r2SCAN meta-GGA run on amorphous InGaZnO4 (cooled at 3 K/ps), O atom (bonded to 2 In, 1 Ga and 1 Zn; to 2 In and 1 Ga without the defect; 2.67 Å from the defect) at interstitial H (charge -1; as a hydroxyl; nearest metals In at 2.5 Å, In at 2.5 Å, In at 2.7 Å, Zn at 2.8 Å and Zn at 2.8 Å) (remark: such values missed their lab check; a learned potential made the glass; it may ionize in a larger cell; metals trap two of the electrons, and in HSE06 such forms are almost never as stable as charge +1; includes a lasting rearrangement of the glass) finished: ¹⁷O quadrupolar coupling constant C_Q = 4.16 MHz, quadrupolar asymmetry parameter ηQ = 0.05